a single Co adatom on Rh(110); RPBE (remark: the same calculation in r2SCAN+rVV10 missed its lab check on barriers); activation energy for adatom hopping along the easiest direction: 0.397 eV; second-lowest directional hopping barrier for surface diffusion: 1.171 eV; activation energy for adatom exchange with a surface atom: 0.707 eV